Calculated properties

Q: What does PET-MAD-S 1.6 (machine-learned potential) give for In1 Li1 Pd4 [#216]?
A: The VRH Poisson's ratio is 0.344, the longitudinal sound speed in the polycrystalline material is 4.332 km s⁻¹, the transverse acoustic velocity vT in polycrystalline form is 2.114 km s⁻¹ and the ΘD (elastic) is 275.5 K.